First-principles data

| formula | symmetry | functional | reflectance (450 nm) [%] | reflectance (550 nm) [%] | reflectance (633 nm) [%] | reflectance (650 nm) [%] |
|---|---|---|---|---|---|---|
| Sr2NiPdAl4 | Amm2, #38 | r²SCAN | 42 | 41 | 51 | 53 |